DFT results

[hybrid DFT (HSE06)] Ge₇SSbSe₆Te (space group P1), middle pair: calculated largest energy gap near the Fermi level = 0.571 eV, calculated HOMO-LUMO gap = 0.271 eV
[HISS] Mo₂SeTe₃ (space group Cm), free-standing 2D crystal, 3 layers (remark: doubtful): ionization potential = 5.61 eV